DFT results

cubic calcium fluoride, interstitial Ge (Ge(i)) diffusion, path: the lowest for long-range travel, charge +2 by HSE06 hybrid DFT (remark: depends on the cell's size; not checked against measurements) → ΔP_min, lowest principal value of the transition-state elastic dipole tensor less the orientational average of the ground-state one (P > 0 for expansion) 1.8 eV, intermediate principal component of the activation elastic dipole, saddle point minus orientation-averaged ground state (positive if it expands the crystal) 12.0 eV, highest principal value of the activation elastic dipole tensor (saddle point minus orientation-averaged ground state, positive for expansion) 14.6 eV
reaction Rh(acac)(cod)* → Rh(cod)* + acac* on Rh(211) precovered with 1.1 acac per nm², 1.78 nm² cell, acac: acetylacetonate, cod: 1,5-cyclooctadiene by optB88-vdW//rev-vdW-DF2 (remark: the same calculation in rev-vdW-DF2 missed its lab check on clean surfaces' barriers; the barrier may be far too high, as the path may not begin at the reactant's lowest pose) → transition-state energy relative to the adsorbed reactant 1.50 eV, apparent activation barrier, referenced to the gas-phase reactant -2.06 eV
gallium arsenide (space group F-43m), perfect screw dislocation, Burgers vector 1/2⟨110⟩, line along ⟨110⟩, core structure: shuffle set, in the middle of a six-membered ring, dipole array with cores 20 Å apart by dielectric-dependent r2SCAN hybrid on r2SCAN geometries (remark: the same calculation in HSE06 missed its lab check) → highest occupied electronic state referenced to the bulk valence band edge (bulk E_g = 1.37 eV) 0.18 eV, lowest empty electronic level referenced to the bulk E_v (E_g,bulk = 1.37 eV) 1.07 eV
FeCl2(10-14), top Fe atom (originally bonded to 5 Cl) carrying 1 CH3CN, 1.50 nm² cell by r2SCAN+rVV10 → Bader atomic charge of Fe 1.37 e, overall QTAIM (Bader) charge of the ligands 0.03 e, Δz of the Fe atom (positive outward) 0.41 Å, d_min(Fe–surface) 2.34 Å, N_b(Fe–surface), remaining 5
tantalum disilicide (space group P6222), interstitial O (O(i)) diffusion by PBEsol on rescaled r2SCAN geometries (remark: not checked against measurements; reaching this path from the most stable site may cost more; by separate channels that join only at a higher energy) → E_m in the (001) plane (w/o ZPE) 0.49 eV, diffusion barrier in the (001) plane with r2SCAN zero-point correction 0.48 eV
reaction Al(N(CH3)2)(MeCp)* → Al(N(CH3)2)* + (MeCp)* on Al-terminated D023-ZrAl3(110) by harmonic transition-state theory on r2SCAN+rVV10//rev-vdW-DF2 (remark: the same calculation in rev-vdW-DF2 missed its lab check on barriers) → log10 of the forward rate coefficient in s⁻¹ at 200 °C 5.4, log10 of the forward rate coefficient in s⁻¹ at 300 °C 6.7, log10 of the forward rate coefficient in s⁻¹ at 400 °C 7.6, log10 of the reverse rate constant in s⁻¹ at 300 °C, per site at unit coverages 10.3
amorphous multicomponent oxide with In, Ga and Zn cations in a mole ratio of 2:2:1, O atom (bonded to 2 In and 1 Ga; 2.66 Å from the defect) at interstitial H (charge -1; as a hydroxyl; nearest metals In at 2.6 Å, Ga at 2.7 Å, In at 2.8 Å, Ga at 2.8 Å and In at 2.8 Å) by r2SCAN meta-GGA (remark: not checked against measurements; a learned potential made the glass; metals trap two of the electrons, and in HSE06 such forms are almost never as stable as charge +1; includes a lasting rearrangement of the glass; without the cell's charged background, about 0.2 eV higher per unit of positive charge; with the core hole its sign may differ) → O 1s BE shift (initial state only) vs. mean O BE of the defect-free film -0.37 eV, defect-induced initial-state shift in the O 1s binding energy of the same atom -0.04 eV
Co(CO)(ads) on (Al,Co)-terminated CoAl(110) with AlCl(ads) already present at 5.5 nm⁻², surface cell area 0.91 nm² by rev-vdW-DF2 (remark: this method missed its lab check on clean surfaces) → formation energy (reference phases: Co(s), CH4(g), H2O(g), H2(g)) 1.20 eV, adsorption energy penalty vs. the clean surface (positive = weaker binding) -0.74 eV
hydroxylated α-cristobalite SiO2(101) (single silanols, 4.9 OH/nm²), Y atom (bonded to 15 C, and to O of the surface) of intact adsorbed Y(EtCp)3, surface concentration Γ = 0.61 nm⁻² by r2SCAN ΔSCF on r2SCAN+rVV10 geometries (remark: its lab check passed, but had no case like this; its calibration, in a metal, may not carry over; less sure for a transition metal in a compound) → Y 3d5/2 core ionization energy (relative to the vacuum level of the surface with no adsorbate, calibrated using one experimental peak) 162.05 eV
adlayer of dmap on Al/Cu-terminated η2-CuAl(001) (axes b < c < a), 1.48 nm² cell, dmap: 1-dimethylamino-2-propoxide by rev-vdW-DF2 → work function at an adsorbate density of 0.7 nm⁻² 3.47 eV, Bader net charge per adsorbed species (mean) at 0.7/nm² -0.97 e, work function at an adsorbate density of 1.4 nm⁻² 3.06 eV, Bader net charge per adsorbed species (mean) at 1.4/nm² -0.99 e, work function at an adsorbate density of 2.0 nm⁻² 2.76 eV, Bader net charge per adsorbed species (mean) at 2.0/nm² -0.97 e
β-Si3N4(0001) with 6.0 NH2 and 6.0 NH per nm², F atom (bonded to C; 1.7 Å above the adsorbate-free surface's top heavy atom; one of 3 alike) of intact adsorbed hexafluoroacetylacetone (enol), coverage 0.67 per nm² by HSE06 ΔSCF on r2SCAN+rVV10 geometries (remark: not checked against measurements; at best metastable, as a reacted form is lower) → ΔE_B(F 1s) vs. F bonded to C in gas-phase Hhfac, mean of 3 alike atoms -2.77 eV
tetragonal (P42/nmc) HfO2 with Y on 6.25% of the cation sites and Mo on 3.12% of the cation sites, stress-free, one quasi-random Hf29Y2MoO64 cell by HSE06 hybrid DFT (remark: the same calculation in r2SCAN+rVV10 missed its lab check; the tetragonal cell is distorted, and is tetragonal only on average; the cell is held, and may deform if free; functionals disagree widely) → mean strain-clamped static permittivity, electronic plus ionic 39.7, lowest principal static κ at fixed strain 20.6, intermediate principal low-frequency dielectric constant at constant strain, ionic plus electronic 43.7, largest principal low-frequency dielectric constant, clamped (fixed strain) 54.8
gaseous NbF4(NCMe), name: (acetonitrile)tetrafluoroniobium by ωB97M-V//ωB97X-D3(BJ) (remark: not checked against measurements) → adiabatic ionization energy 6.90 eV
amorphous multicomponent oxide with In, Ga and Zn cations in a mole ratio of 2:3:1, Ga atom (neighbours O at 1.86, 1.87 and 1.87 Å; H at 1.64 Å; nearest metal Ga at 3.01 Å; 1.64 Å from the defect) at interstitial H (charge -1; as H on metal; nearest metals Ga at 1.6 Å, In at 1.9 Å, Ga at 2.9 Å, In at 3.3 Å and Ga at 3.4 Å) by LAK ΔSCF on r2SCAN geometries (remark: not checked against measurements; a learned potential made the glass; usually not the lowest form at this charge; includes a lasting rearrangement of the glass; without the cell's charged background, about 0.2 eV higher per unit of positive charge) → Ga 2p BE shift vs. mean Ga BE of the defect-free film 0.10 eV
hydroxylated m-HfO2(-111) slab with 2.3 singly coordinated and 2.3 bridge-bonded OH groups per nm² of surface, C atom (in C9H23HfN3; bonded to 3 H and C; one of 3 alike) of the adsorbed product of the step O-Hf(NEtMe)3* + O → O-Hf(NEtMe)2(NMeCHMe)* + OH (earlier: Hf(NEtMe)4 binds at O-H and loses NEtMe as HNEtMe), surface concentration Γ = 0.76 nm⁻² by r2SCAN ΔSCF on r2SCAN+rVV10 geometries (remark: not checked against measurements; the product may have lower forms) → carbon 1s core-electron binding energy shift (ΔCEBE) from the C site with 3 H and one C as bonded neighbours in an isolated TEMAH molecule -0.34 eV, initial-state part of the C 1s binding-energy shift relative to C bonded to 3 H and C in gas-phase Hf(NEtMe)4 0.81 eV, final-state effect on the carbon 1s binding-energy shift relative to carbon bonded to 3 H and C in gas-phase Hf(NEtMe)4 -1.15 eV
Rh substituting for one Si atom at a depth of 1.9 Å in Si-terminated NbSi2(10-12) by rev-vdW-DF2 → h_Rh above the clean-surface top atomic plane -1.85 Å, distance of Rh from the ideal lattice position 0.09 Å, Rh–Si NN distance 2.48 Å, Rh–Nb NN distance 2.64 Å, net Bader charge of Rh -0.93 e, maximum host-atom displacement 0.14 Å
aqueous Al(OH)2(H2O)-OAl(OH)2(H2O) + H2O2 reaction (Al–O cleaved, etchant O–O bond preserved, Al2O3 cluster model), 3 additional explicit H₂O, etchant at 1 mol L⁻¹, path starting with binding of the new group at the metal center by LC-ωPBE-D3(BJ)/SMD//B3LYP-D4 (remark: this method missed its lab check; the change with temperature is unreliable; the metal has fewer neighbors than in many solids, so may react far more easily than its film; the metal may hold too few waters; ωB97M-V's barriers on metals are below measured ones; forms with a further bridge, which can be much lower, were left out) → log10 k (Eyring, per bond, k in s⁻¹, 80 °C, 1 M etchant) 5.1
Co solute at the Σ9 (114)[1-10] STGB in fcc Ir, replacing Ir, 0.8 solute atoms per nm² by DFT (PBEsol) (remark: a lower structure may exist; the functionals differ on the solute's moment) → μ(Co solute) 0.95 μ_B
reaction Al(CH3CH(CH2)CH3)2* → Al(CH3CH(CH2)CH3)* + CH3CH(CH2)CH3* on Al-terminated NiAl(100) by rev-vdW-DF2 (remark: this method missed its lab check; the saddle has no imaginary mode on a rigid slab; the barrier may be too low, as DFT didn't follow the whole path) → transition-state energy relative to the adsorbed reactant 0.16 eV
one Cr atom on free-standing monolayer 1H-MoS2 with one S vacancy in the upper face, at 2% biaxial tension, at the transition state for passing through by r2SCAN+rVV10 (remark: the top is a crossing of two electronic states) → sheet distortion energy (E_dist) 4.36 eV
polar orthorhombic (Pca21) Hf0.5Zr0.5O2 with Y on 12.5% of the cation sites and compensating vacancies on 3.12% of the O sites, clamped to the polar phase's (111) plane at 0% biaxial strain, in its own lowest orientation, one quasi-random Hf14Zr14Y4O62 cell by r2SCAN meta-GGA (remark: not checked against measurements) → energy referenced to the polar Pca21 film 0.0 meV per formula unit
pre-reaction complex of the gas-phase protolysis AlH(CH3)(NH2) + NH3 → AlH(NH2)2 + CH4, 2S+1 = 1 by ωB97X-D3(BJ) → H–C distance (bond formed in the reaction) 3.21 Å, Mayer bond order for the hydrogen–carbon bond established in the course of the reaction 0.00
amorphous multicomponent oxide with In, Ga and Zn cations in a mole ratio of 1:4:1, H atom (neighbours Ga at 1.63 Å (which has 3 O), Ga at 1.82 Å (4 O); nearest O at 2.50 and 2.70 Å) at an O vacancy holding one H (charge +1; as H on metal; the missing O was bonded to 3 Ga and 1 Zn; nearest metals Ga at 1.8 Å, Ga at 2.0 Å, Ga at 2.4 Å, Zn at 2.6 Å and Ga at 3.6 Å) by LAK on r2SCAN geometries (remark: such values missed their lab check, which had only other elements; a learned potential made the glass) → quadrupolar coupling C_Q(²H) 0.088 MHz, quadrupolar asymmetry 0.21
amorphous In-Ga-Zn oxide (In:Ga:Zn = 5:1:3), O atom (bonded to 3 In and 1 Zn; 2.91 Å from the defect) at an O vacancy (charge +2; the missing O was bonded to 3 In and 1 Zn; nearest metals Zn at 2.1 Å, In at 2.5 Å, In at 2.6 Å, In at 2.8 Å and Zn at 3.1 Å) by LAK on r2SCAN geometries (remark: such values missed their lab check; a learned potential made the glass; includes a lasting rearrangement of the glass) → ¹⁷O quadrupolar coupling constant C_Q -3.07 MHz